Task: estimate the PET-OMat-S (machine-learned potential) result for an atomically thin sheet of Ni2P2Se5S (remark: not the ground state; doubtful: the cell and its end members may not have kept one structure).
Answer: E_mix (reference: NiPS3 and NiPSe3 sheets of the same type) 4.502 meV/atom